Simulation summary

Compound  Symmetry  Method  Result  experimental value
AlWO5  P-1  r²SCAN+rVV10  density 6.22 g cm⁻³; energy relative to the most stable decomposition products 51 meV/atom; cohesive energy 6.26 eV per atom  -
Ga2Se (digallium selenide)  No. 164  r²SCAN+rVV10  density 5.10 g cm⁻³; energy relative to the most stable decomposition products 224 meV/atom; cohesive energy 3.15 eV per atom; density of states at the Fermi energy 0.24 per eV per atom  Ga2Se (phase not stated): density 5.024 g/cm³
Ga3Fe8O16  No. 36  r²SCAN+U  density 5.26 g cm⁻³; energy relative to the most stable decomposition products 57 meV/atom  -
Ta2MnMgSe6  No. 166  r²SCAN+rVV10  density 7.40 g cm⁻³; energy relative to the most stable decomposition products 185 meV/atom; cohesive energy 4.68 eV per atom; density of states at the Fermi energy 0.11 per eV per atom  -
PtCaH6  No. 166  DFT (r2SCAN)  density 5.38 g cm⁻³; cohesive energy 3.18 eV per atom  -
Zn2PtSc  No. 225  DFT (r2SCAN)  density 10.10 g cm⁻³; energy relative to the most stable decomposition products 53 meV/atom; cohesive energy 3.89 eV per atom; density of states at the Fermi energy 0.32 per eV per atom  -
Ti2Te3  No. 60  r²SCAN+rVV10  density 6.22 g cm⁻³; energy relative to the most stable decomposition products 98 meV/atom; cohesive energy 4.24 eV per atom; density of states at the Fermi energy 0.14 per eV per atom  -
CoLiAs  No. 129  DFT (r2SCAN)  density 5.44 g cm⁻³; energy relative to the most stable decomposition products -9 meV/atom; density of states at the Fermi energy 0.54 per eV per atom  -
Ca2TiReO6  P21/c  DFT (r2SCAN)  density 5.95 g cm⁻³; energy relative to the most stable decomposition products 18 meV/atom; cohesive energy 6.23 eV per atom  -
WAu2SiTe5  No. 2  r²SCAN+rVV10  density 8.30 g cm⁻³; energy relative to the most stable decomposition products 102 meV/atom; cohesive energy 3.73 eV per atom; density of states at the Fermi energy 0.27 per eV per atom  -
Pd7Ir4Mn9  No. 99  DFT (r2SCAN)  density 11.67 g cm⁻³; energy relative to the most stable decomposition products 25 meV/atom; cohesive energy 4.78 eV per atom; density of states at the Fermi energy 0.54 per eV per atom  -
BiCuTiO4  P21  r²SCAN+rVV10  density 7.02 g cm⁻³; energy relative to the most stable decomposition products 182 meV/atom; cohesive energy 5.18 eV per atom  -
Sc2Zn2O5  No. 194  DFT (r2SCAN)  density 4.57 g cm⁻³; energy relative to the most stable decomposition products 110 meV/atom; cohesive energy 5.56 eV per atom  -
HfYGe2N5  No. 11  DFT (r2SCAN)  density 6.80 g cm⁻³; energy relative to the most stable decomposition products 88 meV/atom; cohesive energy 5.61 eV per atom  -
InCu3O6  No. 14  DFT (r2SCAN)  density 6.47 g cm⁻³; energy relative to the most stable decomposition products 18 meV/atom; cohesive energy 4.03 eV per atom  -
Ti2SiO6  P-31m  DFT (r2SCAN)  density 4.42 g cm⁻³; energy relative to the most stable decomposition products 254 meV/atom; cohesive energy 6.42 eV per atom  -
Y7Zn2H10  I4/mmm  DFT (PBEsol)  density 4.89 g cm⁻³; energy relative to the most stable decomposition products 3 meV/atom; density of states at the Fermi energy 0.32 per eV per atom  -
ZrGa3O6  No. 12  DFT (r2SCAN)  density 4.75 g cm⁻³; energy relative to the most stable decomposition products 143 meV/atom; cohesive energy 5.50 eV per atom  -
SrCaMoO5  P212121  DFT (r2SCAN)  density 4.45 g cm⁻³; energy relative to the most stable decomposition products 17 meV/atom; cohesive energy 5.83 eV per atom  -
Ru2HfTe6  No. 61  r²SCAN+rVV10  density 8.70 g cm⁻³; energy relative to the most stable decomposition products 202 meV/atom; cohesive energy 4.30 eV per atom; density of states at the Fermi energy 0.11 per eV per atom  -
Co2GeS4  No. 62  DFT (r2SCAN)  density 4.59 g cm⁻³; energy relative to the most stable decomposition products 81 meV/atom; cohesive energy 4.00 eV per atom; density of states at the Fermi energy 0.16 per eV per atom  -
MoWZrO7  No. 2  DFT (r2SCAN)  density 6.73 g cm⁻³; energy relative to the most stable decomposition products 33 meV/atom; cohesive energy 6.57 eV per atom; density of states at the Fermi energy 0.06 per eV per atom  -
NbScNi2O6  No. 2  r²SCAN+U  density 5.42 g cm⁻³; energy relative to the most stable decomposition products 29 meV/atom  -
CoNiYO4  No. 62  r²SCAN+U  density 5.21 g cm⁻³  -